Calculated properties

According to r²SCAN+rVV10, a Pca2_1 Hf<sub>0.5</sub>Zr<sub>0.5</sub>O<sub>2</sub>(001) ferroelectric capacitor with Ni(001) electrodes under short-circuit boundary conditions (4 cation monolayers, chemically ordered alloy, epitaxially strained fcc Ni, ideal abrupt monodomain, nonpolar reference cubic fluorite, at the interface carrying the negative polarization bound charge) (remark: not checked against measurements) has an areal number density of film O to electrode Ni contacts of 15.1 per nm², a shortest contact distance between film O and electrode Ni atoms of 1.87 angstrom, a mean separation of film O and electrode Ni atoms in contact across the interface of 1.96 angstrom, an areal number density of film Hf to electrode Ni contacts of 9.5 per nm², a shortest contact distance between film Hf and electrode Ni atoms of 2.76 angstrom and a mean separation of film Hf and electrode Ni atoms in contact across the interface of 3.16 angstrom.